Formula  Space group  Method  Result
C14H16F5N3O  P-1, no. 2  r²SCAN+rVV10  EFG V_zz (O) 20.8 ×10²¹ V/m²; η of the EFG at O 0.96; O quadrupolar coupling constant C_Q (absolute value) 12.9 MHz; maximum oxygen nuclear quadrupole resonance (NQR) frequency 3.43 MHz
LaCuZn  Pnma, no. 62  DFT (r2SCAN)  EFG V_zz (La) -4.99 ×10²¹ V/m²; η of the EFG at La 0.18; La quadrupolar coupling constant C_Q (absolute value) 24.8 MHz; maximum lanthanum nuclear quadrupole resonance (NQR) frequency 5.31 MHz; EFG V_zz (Cu) 5.14 ×10²¹ V/m²; η of the EFG at Cu 0.04
CuAgSn  Immm, no. 71  DFT (r2SCAN)  EFG V_zz (Sn) -5.09 ×10²¹ V/m²; η of the EFG at Sn 0.48
Rb2PbMgBr6  P21/c, no. 14  r²SCAN+rVV10  EFG V_zz (Mg) 0.132 ×10²¹ V/m²; η of the EFG at Mg 0.82; Mg quadrupolar coupling constant C_Q (absolute value) 0.637 MHz; maximum magnesium nuclear quadrupole resonance (NQR) frequency 0.173 MHz